Calculated properties

Within r²SCAN+U, MnCdLi2F6 (No. 146) is found to have a net magnetic moment μ of 0.50 μ_B/atom.

Within DFT-r2SCAN, RbRu2P4O14 (No. 2) is found to have a net magnetic moment μ of 0.00 μ_B/atom.

Within r²SCAN+rVV10, CdMgBaCl6 (No. 163) is found to have an occupation n_5p per Ba atom of 6.0, a Ba 5p-band center vs. VBM (occupied states) of -10.53 eV, an occupation n_4d per Cd atom of 10, a Cd 4d-band center vs. VBM (occupied states) of -6.21 eV, an occupation n_3p per Cl atom of 5.8 and a Cl 3p-band center vs. VBM (occupied states) of -1.19 eV.

Within r²SCAN+U+rVV10 shifted to the HSE06 gap, SrMn5Cl12 (C2/m) is found to have an absorption threshold for vertical transitions at α = 1 μm⁻¹ of 5.51 eV, a calculated E_onset − Eg of 0.78 eV, an absorption threshold for vertical transitions at α = 10 μm⁻¹ of 6.58 eV, a direct absorption coefficient at 589 nm of 0.00 per μm and an ideal solar conversion efficiency of a 0.5 micron thick PV cell without phonon-assisted absorption of 0.0 %.

Within r²SCAN+rVV10, NpYCs2S4 (No. 10) is found to have an energy above the convex hull of 5 meV atom⁻¹, a cohesion energy of 4.94 eV per atom, a ρ of 5.06 g/cm3 and a ΔHf (incl. SOC) of -2.025 eV per atom.

Within DFT-r2SCAN, InRhLa (No. 11) is found to have a distance between the nearest rhodium and indium atoms of 2.77 Å and a distance between the nearest lanthanum and rhodium atoms of 2.89 Å.

CrFeTlF6 (No. 9) was studied in r²SCAN+U, where its heat of formation equals -2.63 eV per atom.

Within DFT-r2SCAN, ω-Al7Cu2Rh is found to have a worst-axis ρ0λ of 36.1 ×10⁻¹⁶ Ω m².